RPBE gives orthorhombic Ga₂In₂TeSe₃ (Fmm2) (remark: doubtful: it includes the strain energy of another functional's geometry) an energy of mixing from InGaSe2 and InGaTe2 in the I4/mcm structure of 7.067 meV/atom.